r2SCAN on HSE06 geometries gives Zn on Ga's site next to a vacancy of As in zinc-blende GaAs [F-43m] (charge -1, spin 1/2, about Cs symmetry, nucleus: As with 4 Ga at 2.44 to 2.49 Å, 2.49 Å from the atom with the most spin, mean of 2 alike) (remark: this charge is never the stable one; the isotropic part lacks core polarization; in a test radical the isotropic part was over 25% off the all-electron value) an isotropic part of the ⁷⁵As hyperfine interaction of 129 MHz and a ⁷⁵As anisotropic hyperfine constant b (A∥ = a + 2b) of 17.3 MHz.